Computed values

With r2SCAN, we obtain for Hf2N2Te [Immm] (remark: doubtful) a me* of 0.39 m₀.
Calculations on RhNiCu2 [#225] (using the RhNiZn2 cell parameters) with WC yield a net spin moment of 0.30 Bohr magnetons per atom.
With evGW@r2SCAN, we obtain for La2WN4 [Fddd] a calculated E_gap of 2.71 eV.
With PBEsol, we obtain for Ti3NbCN3 [#99] a formation energy per atom of -1.53 eV atom⁻¹.